{"formula": "methylated amorphous SiO2 (a model of SiOCH), with 2.8 Si-CH3 and 1.4 OH per nm²", "case": "reaction O-[C3H9Si]* + HfCl4 → O-HfCl3* + [C3H9Si]Cl at a full inhibitor layer of (dimethylamino)trimethylsilane (bound by SiMe3(NMe2) + H* → SiC3H9* + C2H7N; 0.7 per nm²), 1.45 nm² cell, gas at 10 Pa", "xc": "transition-state theory on optB88-vdW//r²SCAN+rVV10", "remark": "not checked against measurements; one patch of a glass that a learned potential made; the slab may have a lower form; with estimated vibrations", "log10 of the rate constant of the reaction from the adsorbed state in s⁻¹ (250 °C)": -0.3}